{"formula": "LaPt3Ga6", "sg": "P21/m", "xc": "r2SCAN", "average atomic basin volume of lanthanum from Bader analysis [Å³]": 22.1, "average atomic basin volume of platinum from Bader analysis [Å³]": 23.5, "average atomic basin volume of gallium from Bader analysis [Å³]": 14.9}
{"formula": "Nb2VRh5", "sg": "Pbam", "xc": "r2SCAN", "4d-projected electron count per Nb site in the occupied bands": 4.1, "barycentre of the filled part of the Nb 4d band referenced to the Fermi energy [eV]": -3.26, "3d-projected electron count per V site in the occupied bands": 3.7, "barycentre of the filled part of the V 3d band referenced to the Fermi energy [eV]": -1.96, "4d-projected electron count per Rh site in the occupied bands": 8.2, "barycentre of the filled part of the Rh 4d band referenced to the Fermi energy [eV]": -3.16}
{"formula": "EuThF6", "sg": "Cmme", "xc": "r2SCAN", "m_e* along a [m_e]": 5.8}
{"formula": "V6PtAl", "sg": "Pm-3", "xc": "r2SCAN", "electronic density of states N(E_F) with SO coupling [per eV per atom]": 1.05, "E_coh with spin-orbit coupling [eV/atom]": 4.93}
{"formula": "Fr2MnF6", "sg": "Fm-3m", "xc": "HSE06", "computed smallest valence-to-conduction band separation at the same k-point [eV]": 5.63, "computed band gap including spin-orbit coupling [eV]": 5.21}
{"formula": "Mg3Al", "sg": "Pm-3m", "xc": "r2SCAN", "ε_2 at 0.5 eV excluding the intraband (Drude) term": 94, "ε_2 at 0.75 eV excluding the intraband (Drude) term": 33, "ε_2 at 1 eV excluding the intraband (Drude) term": 69, "ε_2 at 1.25 eV excluding the intraband (Drude) term": 62, "ε_2 at 1.5 eV excluding the intraband (Drude) term": 24, "ε_2 at 2 eV excluding the intraband (Drude) term": 18}
{"formula": "Hf3Si", "sg": "I4/mmm", "xc": "r2SCAN", "400–700 nm absorption cross section per volume of a sphere in water in the small-particle limit [μm²/μm³]": 13, "700–1350 nm absorption cross section per volume of a sphere in water in the small-particle limit [μm²/μm³]": 4.8}
{"formula": "MnPd4Au4", "sg": "I4/mmm", "xc": "r2SCAN", "formation energy from the elements [eV/atom]": -0.24}